Computed values

r2SCAN predicts that a (10-11)-oriented surface of Co5 Si1 in P63/mmc, No. 194 has a surface energy of 2.2 J/m².
r2SCAN gives a (210)-oriented surface of B2 RhGa in Pm-3m, No. 221 a surface energy of 1.5 J/m².
RPBE gives the (001) surface of NiIn3 in I4/mmm (no spin) a surface energy of 0.3 J/m².
r2SCAN gives the (001) surface of SrTi3SiN2 in P4/nmm a surface energy of 0.3 J/m².
r2SCAN predicts that a (110)-oriented surface of Sn1 Sr1 Te2 in Fd-3m, No. 227 has a surface energy of 0.3 J/m².
r2SCAN predicts that the (111) surface of YCu16Zn7AlSi7Te32 in Cm has a surface energy of 0.4 J/m².
r2SCAN predicts that a (112)-oriented surface of ordered Na0.5Li0.5Ba1.5Ca2.5B3N6 in Cm, No. 8 has a surface energy of 1.1 J/m².
r2SCAN+rVV10 predicts that the (001) surface of FeSb8(BF4)7F36 in Cm has a surface energy of 0.1 J/m².
PBEsol predicts that the (100) surface of Zr2N in I41/amd has a surface energy of 1.9 J/m².
r2SCAN+rVV10 gives a (11-20)-oriented surface of ordered CaSe0.5S0.5 in P3m1, No. 156 a surface energy of 1.0 J/m².
r2SCAN gives a (111)-oriented surface of Al1 Lu2 Ni1 in Fm-3m, No. 225 a surface energy of 1.4 J/m².
r2SCAN gives a (101)-oriented surface of Bi2 O6 W1 in P212121, No. 19 a surface energy of 0.4 J/m².
r2SCAN+rVV10 predicts that the (011) surface of Li7BiS2 in Pnma has a surface energy of 0.6 J/m².
r2SCAN+rVV10 gives a (201)-oriented surface of Al1 C1 Li1 in Pnma, No. 62 a surface energy of 1.5 J/m².
r2SCAN predicts that a (001)-oriented surface of N4 W1 Y2 in Pnma, No. 62 has a surface energy of 1.5 J/m².
r2SCAN gives a (10-11)-oriented surface of Al2 Ir1 Ta3 in P6/mmm, No. 191 a surface energy of 2.4 J/m².